Simulation summary

Q: What does r²SCAN give for L10 NiZn?
A: The density of states within about 0.2 eV of the Fermi level is 0.303 states/eV per atom.

Q: What does r²SCAN give for B33 ZrNi(001) (thickness t = 12.2 Å)?
A: The density of states within about 0.2 eV of the Fermi level is 0.761 states/eV per atom.